Crystal & Symmetry & System & Functional & Remark & Result \\
\hline
PbSi5Ge6 & P3m1 & point defect Vac_{Ge}^× (site 2 of 6), 36 atoms/cell & DFT-PBEsol & - & density of states N(E) averaged over approximately E_F ± 0.4 eV 0.182 states/eV per atom \\
Heusler NbRu2Al & - & point defect Ga_{Al}, 1 in every 8 substituted & DFT-r2SCAN & - & density of states N(E) averaged over approximately E_F ± 0.4 eV 0.070 states/eV per atom \\
Ta5WAl2C4 & P-3m1 & point defect C_{Al}^×, 48 atoms/cell & r2SCAN+SOC & - & density of states N(E) averaged over approximately E_F ± 0.4 eV 0.290 states/eV per atom \\
SnSeTe & Pnma & - & vdW-DF3-opt2 & - & density of states N(E) averaged over approximately E_F ± 0.4 eV 0.284 states/eV per atom \\
Ta12Ag2Ir13 & Cm & close pair & DFT-PBEsol & - & density of states N(E) averaged over approximately E_F ± 0.4 eV 0.704 states/eV per atom \\
Rh3In4 & R-3m & point defect Vac_{In}^× (7-fold site), 28 atoms/cell & BEEF-vdW & - & density of states N(E) averaged over approximately E_F ± 0.4 eV 0.530 states/eV per atom \\
Ge & I4/mmm & - & DFT-PBEsol & - & density of states N(E) averaged over approximately E_F ± 0.4 eV 0.444 states/eV per atom \\
LaCu2Bi2S2O4 & I4/mmm & point defect Cu_{S}^×, 33 atoms/cell & HSE06+D3(BJ) & - & density of states N(E) averaged over approximately E_F ± 0.4 eV 0.203 states/eV per atom \\
B2 TiRu & Pm-3m & Pb substituting for Ru, 25% Pb & DFT-PBEsol & - & density of states N(E) averaged over approximately E_F ± 0.4 eV 0.857 states/eV per atom \\
CaCuPtGe2 & I-4m2 & neutral Pt-on-Ge antisite, 25-atom cell & rev-vdW-DF2 & - & density of states N(E) averaged over approximately E_F ± 0.4 eV 0.438 states/eV per atom \\
Sr4Au2N & I4/mmm & - & HSE12s & - & density of states N(E) averaged over approximately E_F ± 0.4 eV 0.406 states/eV per atom \\
Ba2AuGa3Ge4 & P-4m2 & - & rev-vdW-DF2 & - & density of states N(E) averaged over approximately E_F ± 0.4 eV 0.342 states/eV per atom \\
V6SnGe & Pm-3 & point defect Ga_{Sn}, 1 in every 4 substituted & DFT-HSE06 & - & density of states N(E) averaged over approximately E_F ± 0.4 eV 0.909 states/eV per atom \\
ZrPdBi & Pmma & - & rev-vdW-DF2 & - & density of states N(E) averaged over approximately E_F ± 0.4 eV 0.786 states/eV per atom \\
Ta3NbMo4 & P4/mmm & point defect Hf_{Nb}, 1 in every 4 substituted & r2SCAN+SOC & - & density of states N(E) averaged over approximately E_F ± 0.4 eV 0.773 states/eV per atom \\
SnSi6C2Ge5 & R3m & - & r2SCAN+SOC & - & density of states N(E) averaged over approximately E_F ± 0.4 eV 0.054 states/eV per atom \\
CaRhGe2 & C2/m & point defect Ge_{Rh}^×, 32 atoms/cell & DFT-r2SCAN & - & density of states N(E) averaged over approximately E_F ± 0.4 eV 0.383 states/eV per atom \\
TaSn2 & P3_212 & point defect Ge_{Sn}, 1 in every 18 substituted & DFT-HSE06 & - & density of states N(E) averaged over approximately E_F ± 0.4 eV 0.337 states/eV per atom \\
RhPt2Bi4 & C2/m & point defect Bi_{Rh}^×, 28 atoms/cell & DFT-PBEsol & - & density of states N(E) averaged over approximately E_F ± 0.4 eV 0.490 states/eV per atom \\
Sr2SnGe2 & P4/mbm & point defect Vac_{Ge}^×, 30 atoms/cell & BEEF-vdW & - & density of states N(E) averaged over approximately E_F ± 0.4 eV 0.448 states/eV per atom \\
D019 Fe3Ga & P63/mmc & Na substituting for Ga, 1 in 6 & MS-B86bl & - & density of states N(E) averaged over approximately E_F ± 0.4 eV 0.635 states/eV per atom; spin polarization near E_F -38.96 %; net magnetic moment of the simulation cell (spin only) 43.21 μB; largest on-site spin moment 2.471 μB \\
Sr2LaCu9 & C2/m & point defect Zn_{Cu} (site 3 of 3), 1 in every 27 substituted & DFT-r2SCAN & - & density of states N(E) averaged over approximately E_F ± 0.4 eV 0.495 states/eV per atom \\
YZr2Ga9 & P4/mmm & - & DFT-HSE06 & doubtful & density of states N(E) averaged over approximately E_F ± 0.4 eV 0.331 states/eV per atom \\
TaCuGe2 & P4/nmm & point defect Cu_{Ta}^×, 32 atoms/cell & SOGGA & - & density of states N(E) averaged over approximately E_F ± 0.4 eV 0.255 states/eV per atom \\